We ran MS1 on Ta2TiW3Mo10 (Pmmm) and found that its N(E) within ~0.4 eV of EF is 0.484 states/eV per atom.